Computed values

Task: estimate the SOGGA result for a boron-on-oxygen substitution in cubic MgO₂ (1 out of 32).
Answer: energy of substitution 3.62 eV